{"formula": "MgHg₂Se₃", "sg": "No. 44", "xc": "r²SCAN with spin–orbit coupling", "remark": "The undoped crystal's own electrons and holes change the coefficient by 10 μV/K or more up to 10¹⁸ per cm³ at 600 K and up to 10¹⁹ at 900 K, and the second set's often at heavier doping and lower temperature too. Those values, of which some even have their sign reversed, hang on the gap, and on giving electrons and holes the same relaxation time. r2SCAN usually makes a gap too narrow. HSE06 gives these bands a gap of 0.88 eV", "undoped electrical conductivity over relaxation time along the c axis at 300 K [×10¹⁸ per Ω m s]": 0.00015, "undoped electrical conductivity over relaxation time along the c axis at 600 K [×10¹⁸ per Ω m s]": 0.039, "undoped electrical conductivity over relaxation time along the c axis at 900 K [×10¹⁸ per Ω m s]": 0.31}
{"formula": "D022 TaAl₃", "xc": "r²SCAN with spin–orbit coupling", "remark": "The undoped crystal's own electrons and holes change the coefficient by 10 μV/K or more up to 10²¹ per cm³ at 300 K, up to 10²¹ at 600 K and up to 10²¹ at 900 K, and the second set's often at heavier doping and lower temperature too. Those values, of which some even have their sign reversed, hang on the overlap, and on giving electrons and holes the same relaxation time. HSE06 gives these bands no gap", "ratio of a-axis electrical conductivity to relaxation time at 300 K without doping [×10¹⁸ per Ω m s]": 53, "ratio of a-axis electrical conductivity to relaxation time at 600 K without doping [×10¹⁸ per Ω m s]": 59, "ratio of a-axis electrical conductivity to relaxation time at 900 K without doping [×10¹⁸ per Ω m s]": 67, "undoped electrical conductivity over relaxation time along the c axis at 300 K [×10¹⁸ per Ω m s]": 44, "undoped electrical conductivity over relaxation time along the c axis at 600 K [×10¹⁸ per Ω m s]": 58, "undoped electrical conductivity over relaxation time along the c axis at 900 K [×10¹⁸ per Ω m s]": 73}
{"formula": "AgBi2CuO2Se2", "sg": "P-4m2", "xc": "r²SCAN with spin–orbit coupling", "remark": "The undoped crystal's own electrons and holes change the coefficient by 10 μV/K or more up to 10¹⁹ per cm³ at 600 K and up to 10²⁰ at 900 K, and the second set's often at heavier doping and lower temperature too. Those values, of which some even have their sign reversed, hang on the gap, and on giving electrons and holes the same relaxation time. r2SCAN usually makes a gap too narrow. HSE06 gives these bands a gap of 0.83 eV", "undoped conductivity σ divided by scattering time τ at 300 K [×10¹⁸ per Ω m s]": 0.0012, "undoped conductivity σ divided by scattering time τ at 600 K [×10¹⁸ per Ω m s]": 0.17, "undoped conductivity σ divided by scattering time τ at 900 K [×10¹⁸ per Ω m s]": 1.1}
{"formula": "Cu2HgSnSeS3", "sg": "Cm", "xc": "r²SCAN with spin–orbit coupling", "remark": "The undoped crystal's own electrons and holes change the coefficient by 10 μV/K or more up to 10¹⁹ per cm³ at 300 K, up to 10²⁰ at 600 K and up to 10²⁰ at 900 K, and the second set's often at heavier doping and lower temperature too. Those values, of which some even have their sign reversed, hang on the gap, and on giving electrons and holes the same relaxation time. r2SCAN usually makes a gap too narrow. HSE06 gives these bands a gap of 0.62 eV", "largest principal value of the undoped σ/τ tensor at 300 K [×10¹⁸ per Ω m s]": 0.67, "largest principal value of the undoped σ/τ tensor at 600 K [×10¹⁸ per Ω m s]": 2.1, "largest principal value of the undoped σ/τ tensor at 900 K [×10¹⁸ per Ω m s]": 4.1, "undoped σ/τ along the second-best conducting axis at 300 K [×10¹⁸ per Ω m s]": 0.49, "undoped σ/τ along the second-best conducting axis at 600 K [×10¹⁸ per Ω m s]": 1.7, "undoped σ/τ along the second-best conducting axis at 900 K [×10¹⁸ per Ω m s]": 3.5}
{"formula": "AgAlSnTe4", "sg": "I-4", "xc": "r²SCAN with spin–orbit coupling", "remark": "The undoped crystal's own electrons and holes change the coefficient by 10 μV/K or more up to 10¹⁹ per cm³ at 900 K, and the second set's often at heavier doping and lower temperature too. Those values hang on the gap, and on giving electrons and holes the same relaxation time. r2SCAN usually makes a gap too narrow. HSE06 gives these bands a gap of 0.96 eV", "ratio of a-axis electrical conductivity to relaxation time at 300 K without doping [×10¹⁸ per Ω m s]": 1e-05, "ratio of a-axis electrical conductivity to relaxation time at 600 K without doping [×10¹⁸ per Ω m s]": 0.0077, "ratio of a-axis electrical conductivity to relaxation time at 900 K without doping [×10¹⁸ per Ω m s]": 0.099, "undoped electrical conductivity over relaxation time along the c axis at 300 K [×10¹⁸ per Ω m s]": 9.3e-06, "undoped electrical conductivity over relaxation time along the c axis at 600 K [×10¹⁸ per Ω m s]": 0.0084, "undoped electrical conductivity over relaxation time along the c axis at 900 K [×10¹⁸ per Ω m s]": 0.12}
{"formula": "TeSe₂", "sg": "No. 5", "xc": "r²SCAN with spin–orbit coupling", "remark": "The undoped crystal's own electrons and holes change the coefficient by 10 μV/K or more up to 10¹⁹ per cm³ at 900 K, and the second set's often at heavier doping and lower temperature too. Those values hang on the gap, and on giving electrons and holes the same relaxation time. r2SCAN usually makes a gap too narrow. HSE06 gives these bands a gap of 1.05 eV", "undoped conductivity σ divided by scattering time τ at 600 K [×10¹⁸ per Ω m s]": 0.0099, "undoped conductivity σ divided by scattering time τ at 900 K [×10¹⁸ per Ω m s]": 0.19}
{"formula": "Sr4Bi2O", "sg": "P21/m", "xc": "r²SCAN with spin–orbit coupling", "remark": "The undoped crystal's own electrons and holes change the coefficient by 10 μV/K or more up to 10¹⁹ per cm³ at 600 K and up to 10²⁰ at 900 K, and the second set's often at heavier doping and lower temperature too. Those values, of which some even have their sign reversed, hang on the gap, and on giving electrons and holes the same relaxation time. r2SCAN usually makes a gap too narrow. HSE06 gives these bands a gap of 0.14 eV", "undoped conductivity σ divided by scattering time τ at 300 K [×10¹⁸ per Ω m s]": 0.019, "undoped conductivity σ divided by scattering time τ at 600 K [×10¹⁸ per Ω m s]": 0.30, "undoped conductivity σ divided by scattering time τ at 900 K [×10¹⁸ per Ω m s]": 0.97}
{"formula": "AgZnGaS₃", "sg": "No. 8", "xc": "r²SCAN with spin–orbit coupling", "largest principal value of the undoped σ/τ tensor at 900 K [×10¹⁸ per Ω m s]": 0.0044, "undoped σ/τ along the second-best conducting axis at 900 K [×10¹⁸ per Ω m s]": 0.0026, "smallest eigenvalue of the σ/τ tensor at zero doping and 900 K [×10¹⁸ per Ω m s]": 0.0023}